Formula; Symmetry; Functional; Specific heat at constant volume at 298 K [J/(g K)]
calcium scandate; Fd-3m; r²SCAN; 0.700